We ran optB88-vdW//rev-vdW-DF2 on the reaction HCOOH* → COOH* + H* on Ru(10-11) (remark: the same calculation in rev-vdW-DF2 missed its lab check) and found that its E_TS − E_IS, with the adsorbed reactant as initial state is 0.17 eV and its TS energy vs. gas-phase reactant is -0.89 eV.

When the reaction BNB* → BN* + B* on Mo(321) is calculated with RPBE//rev-vdW-DF2 (remark: a lower path, on which other bonds change too, may exist), the E_TS − E_IS, with the adsorbed reactant as initial state is 0.51 eV.